Calculated properties

formula, symmetry, system, method, result
ordered Ti2In0.5Al0.5N, P-6m2, -1.2% biaxial strain in the (11-20) plane, DFT (LDA), DOS near E_F (about ±0.2 eV) 0.474 states/eV per atom
W4Re, R-3m, -, DFT (LDA), DOS near E_F (about ±0.2 eV) 0.666 states/eV per atom
L10 TiRh, -, -1% biaxial strain in the (110) plane, LDA+SOC, DOS near E_F (about ±0.2 eV) 1.271 states/eV per atom; mean Fermi velocity ⟨v_F⟩ 3.482 10⁵ m/s
Hf2MoCN2, P3m1, -0.5% biaxial strain in the (0001) plane, DFT-r2SCAN, DOS near E_F (about ±0.2 eV) 0.329 states/eV per atom
GePbCSn, P3m1, -, revPBE, DOS near E_F (about ±0.2 eV) 0.278 states/eV per atom
D03 Cu3Al, -, on the lattice of Ni3Al, DFT-PBEsol, DOS near E_F (about ±0.2 eV) 0.252 states/eV per atom; mean Fermi velocity ⟨v_F⟩ 12.16 10⁵ m/s
Pt3Fe3Co2, P-4m2, -, DFT (LDA), DOS near E_F (about ±0.2 eV) 1.138 states/eV per atom; spin polarization P close to the Fermi level -25.14 %; maximum local spin moment 2.630 Bohr magnetons
rock salt tantalum carbide, Fm-3m, -, SCAN, DOS near E_F (about ±0.2 eV) 0.300 states/eV per atom; mean Fermi velocity ⟨v_F⟩ 10.06 10⁵ m/s